DFT results

Task: estimate the rev-vdW-DF2 result for Mo((CH3)3CN)2Cl2 adsorbed on Mo(110) precovered with 14.3 Zn per nm² (1.75 nm² cell) (remark: an adsorbed state may be short-lived).
Answer: shortest Mo–Zn bond length between adsorbate and surface 2.60 angstrom, shortest N–Zn bond length between adsorbate and surface 2.15 angstrom, shortest Cl–Zn bond length between adsorbate and surface 2.32 angstrom, longest carbon-carbon bond length in the adsorbate 1.54 angstrom, max. Mo-N bond length (adsorbate) 1.83 angstrom and max. C-N bond length (adsorbate) 1.48 angstrom